r2SCAN-D4//ωB97X-D3(BJ) gives the electron-impact fragmentation of CF3CN gas into the positive ion CF3⁺ and the negative ion CN⁻ (parent molecule: trifluoroacetonitrile) (remark: not checked against measurements) a thermochemical threshold energy at 0 K of 9.96 eV.

PBE0-D3(BJ)//ωB97X-D3(BJ) gives the gas-phase dissociative electron attachment e⁻ + InH2(hmds) → InH2 + hmds⁻ (hmds: bis(trimethylsilyl)amido) (remark: not checked against measurements) a thermochemical threshold energy at 0 K of 0.92 eV.

PBE0-D3(BJ)//ωB97X-D3(BJ) gives the loss of I⁻ from CCl2BrI on gas-phase electron attachment to leave neutral CCl2Br (remark: not checked against measurements) a thermochemical threshold energy at 0 K of -1.44 eV.

PBE0-D3(BJ)//ωB97X-D3(BJ) predicts that dissociative ionization of gaseous NiHBr into NiH + Br⁺ + 2 e⁻ by electron impact (remark: not checked against measurements) has a thermochemical threshold energy at 0 K of 14.69 eV.

B2GP-PLYP-D3(BJ)//ωB97X-D3(BJ) gives the gas-phase dissociative ionization e⁻ + Bi(NMe2)3 → Bi(NMe2)2 + NMe2⁺ + 2 e⁻ (remark: not checked against measurements; a ground state's spin is unsure; the ion is taken intact, though it has a lower isomer) a thermochemical threshold energy at 0 K of 10.79 eV.

B2GP-PLYP-D3(BJ)//ωB97X-D3(BJ) gives the electron-induced heterolytic cleavage MoCl2Br3 → MoClBr3⁺ + Cl⁻ in the gas phase (remark: not checked against measurements) a thermochemical threshold energy at 0 K of 6.74 eV.

ωB97M-V//ωB97X-D3(BJ) predicts that the gas-phase dissociative ionization e⁻ + In(CH2Ph)Cl2 → In(CH2Ph)Cl + Cl⁺ + 2 e⁻ (remark: not checked against measurements) has a thermochemical threshold energy at 0 K of 16.81 eV.

ωB97M-V//ωB97X-D3(BJ) predicts that the gas-phase DEA reaction TiClBr + e⁻ → TiBr⁻ + Cl (remark: not checked against measurements) has a thermochemical threshold energy at 0 K of 3.78 eV.

B2GP-PLYP-D3(BJ)//ωB97X-D3(BJ) gives the gas-phase dissociative ionization e⁻ + SiMe3(NEtMe) → SiMe3 + NEtMe⁺ (rearranged) + 2 e⁻ (remark: not checked against measurements) a thermochemical threshold energy at 0 K of 9.18 eV.

B2GP-PLYP-D3(BJ)//ωB97X-D3(BJ) predicts that electron-impact cracking of Ni(CO)2(NH3) gas to Ni(CO)2⁺ + NH3 + 2e⁻ (remark: not checked against measurements; the double hybrid and the other functionals disagree) has a thermochemical threshold energy at 0 K of 10.21 eV.

B2GP-PLYP-D3(BJ)//ωB97X-D3(BJ) gives the gas-phase DEA reaction RuF3 + e⁻ → RuF2⁻ + F (remark: not checked against measurements) a thermochemical threshold energy at 0 K of 1.11 eV.

ωB97M-V//ωB97X-D3(BJ) predicts that the gas-phase dissociative ionization e⁻ + IrCp(CO)(OH2) → Ir(CO)(OH2) + Cp⁺ + 2 e⁻ (remark: not checked against measurements) has a thermochemical threshold energy at 0 K of 11.16 eV.